When interstitially dissolved hydrogen just under the stepped (211) face of rhodium (7 H adatoms per cell (9.9 nm⁻²), the most weakly bound one moved to its preferred subsurface site no deeper than 2.15 Å while the rest remain adsorbed) is calculated with BEEF-vdW on rescaled rev-vdW-DF2 geometries (remark: the same calculation in rev-vdW-DF2 missed its lab check on pure metals), the energy relative to adsorbed H is 0.54 eV.

We ran BEEF-vdW on rescaled rev-vdW-DF2 geometries on H at a subsurface interstitial site of Mo(111) (8 H adatoms per cell (15.5 nm⁻²), the most weakly bound one moved to its preferred subsurface site no deeper than 2.15 Å while the rest remain adsorbed) (remark: the same calculation in rev-vdW-DF2 missed its lab check on pure metals) and found that its energy relative to adsorbed H is 0.75 eV.

We ran r2SCAN+rVV10 on rescaled rev-vdW-DF2 geometries on H in a subsurface interstitial site below the Si-terminated (011) face of RhSi in the MnP structure (lattice axes b < a < c, H coverage 10.1 nm⁻² (8 atoms per cell), most weakly bound adatom in its most stable site between 2.15 and 4.3 Å deep, other adatoms remaining on the surface) (remark: the same calculation in rev-vdW-DF2 missed its lab check on pure metals) and found that its energy relative to adsorbed H is 1.23 eV.

We ran r2SCAN+rVV10 on rescaled rev-vdW-DF2 geometries on subsurface interstitial H under the Ru(10-10) surface (the most weakly bound atom of an adsorbed layer of 10.1 H atoms/nm² (7 per cell), with the others left on the surface, most stable site up to 2.15 Å deep) (remark: the same calculation in rev-vdW-DF2 missed its lab check on pure metals) and found that its energy relative to adsorbed H is 0.92 eV.